a single Zr adatom at an A step (with a square microfacet) of Pt(111) / transition-state theory on PBEsol (remark: the same calculation in r2SCAN+rVV10 missed its lab check on barriers; the adatom is metastable, as it's lower once it enters or rearranges the surface) / downhill hop rate across the step edge, per path, 25 °C: 7.6e-05 s⁻¹ / downhill hop rate across the step edge, per path, 100 °C: 0.16 s⁻¹ / downhill hop rate across the step edge, per path, 250 °C: 950 s⁻¹ / downhill hop rate across the step edge, per path, 400 °C: 120000 s⁻¹
A-type lanthanum oxide, aluminum-silicon pair (Al_La–Si_La), charge -1, C1 symmetry, local vibrational mode: the 7th highest of 7, mainly a stretch of O-Si / r2SCAN (remark: the structure may be metastable in r2SCAN; may lie within the host's longitudinal optical band) / normalized kinetic energy distribution (KED) weight in the mode for a neighboring O atom 1.78 Å away from the defect's Si: 0.41 / proportion of the vibrational mode's kinetic energy localised on the silicon of the defect: 0.26 / normalized kinetic energy distribution (KED) weight in the mode for a neighboring O atom 1.72 Å away from the defect's Si: 0.03 / polar angle θ of the displacement relative to c (defect Si): 59 °